Within r2SCAN meta-GGA, a Zn atom (bonded to 4 O at 1.89 to 2.08 Å) in a-InGaZnO4 obtained at a quenching rate of 270 K ps⁻¹ (melt-quench model no. 6, without defects) (remark: such values missed their lab check; a learned potential made the glass; the sign means little, as η is near 1) is found to have a C_Q (e²qQ/h) of ⁶⁷Zn of 34.2 MHz and an electric field gradient asymmetry parameter of 0.98.